Calculated properties

CuCrO2 in C2/m, no. 12, +0.5% biaxial strain in the (001) plane | PBEsol (remark: doubtful) | m_h* (harmonic average over directions) 2.627 m0
MgZnSe2 in P3m1, no. 156 | LAK | m_h* (harmonic average over directions) 0.447 m0 | energy relative to the R3m phase 1.87 meV/atom
CdF2, two-dimensional structure, +3.2% uniaxial strain along a shortest lattice vector, other dimensions held | r2SCAN (remark: doubtful) | m_h* (harmonic average over directions) 2.200 m0
KAsF6 in R-3, no. 148 | PBE (remark: doubtful) | m_h* (harmonic average over directions) 8.498 m0
Cs2SnBrClI4 in I4mm, no. 107 | MS2 (remark: doubtful) | m_h* (harmonic average over directions) 0.869 m0
Sr2ZrTiO6 in P4/mcc | PBEsol (remark: doubtful) | m_h* (harmonic average over directions) 2.163 m0
Rh2O3 in R-3c, no. 167, +1.6% biaxial strain in the (0001) plane, other dimensions held | PBE | m_h* (harmonic average over directions) 2.084 m0 | strain energy per atom 8.635 meV/atom | mean biaxial stress (tension positive) 7.689 GPa
B6N5P in R3, no. 146, -3.6% biaxial strain in the (0001) plane | PBEsol | m_h* (harmonic average over directions) 0.748 m0 | strain energy per atom 53.23 meV/atom | mean biaxial stress (tension positive) -37.04 GPa
SrAl2HfO6 in R32, no. 155, at 4 GPa | mBJ (remark: doubtful) | m_h* (harmonic average over directions) 1.886 m0
SrTiO3 in Imma, on the lattice of SrSnO3 | PBEsol (remark: doubtful) | m_h* (harmonic average over directions) 1.235 m0
Sr2CaTi2O7 in I4mm, no. 107 | r2SCAN | m_h* (harmonic average over directions) 1.363 m0
Sc2InAlO6 in R3, no. 146, -1% biaxial strain in the (0001) plane | r2SCAN (remark: doubtful: two programs disagree under PBEsol) | m_h* (harmonic average over directions) 1.888 m0
GeSi3 in R3m, no. 160, -2.4% uniaxial strain along [0001] | GFN1-xTB (tight binding) (remark: doubtful: the gap is so narrow that the bands may be inverted) | m_h* (harmonic average over directions) 0.371 m0
Cu3NbSe2S2 in Cmm2, +1% biaxial strain in the (001) plane | GLLB-SC | m_h* (harmonic average over directions) 0.669 m0
24R-SiC in R3m, no. 160, -3% biaxial strain in the (0001) plane | GFN1-xTB (tight binding) | m_h* (harmonic average over directions) 1.079 m0 [experimental value: unstrained SiC (alpha, wurtzite, P63mc): hole mass 1 m_e (300 K)]
GeTi2O6 in C222, no. 21, on the lattice of GeHf2O6 | vdW-DF-C09 (remark: doubtful) | m_h* (harmonic average over directions) 2.342 m0
rock-salt AgBr in Fm-3m, +1% biaxial strain in the (111) plane, other dimensions held | PBEsol (remark: doubtful) | m_h* (harmonic average over directions) 0.512 m0 [experimental value: unstrained AgBr (Fm-3m): hole mass 1.11 m_e (weighted average)]
HfZr3O8 in Amm2 | PBEsol (remark: doubtful) | m_h* (harmonic average over directions) 1.543 m0
Cu2CdSnO4 in C2/m, no. 12 | r2SCAN (remark: doubtful) | m_h* (harmonic average over directions) 2.674 m0
Cd4SSeTe2 in Pm, no. 6 | r2SCAN | m_h* (harmonic average over directions) 0.270 m0
Sr2HfZrO6 in Pmm2, no. 25, on the lattice of Sr2HfTiO6 | PBEsol (remark: doubtful) | m_h* (harmonic average over directions) 1.255 m0
CsReS4 in I41/amd, no. 141 | PBEsol | m_h* (harmonic average over directions) 1.083 m0
MgZnAl4S8 in F-43m, no. 216 | PBEsol (remark: doubtful) | m_h* (harmonic average over directions) 0.695 m0
MgZn3O4 in P-43m, no. 215 | PBE | m_h* (harmonic average over directions) 0.623 m0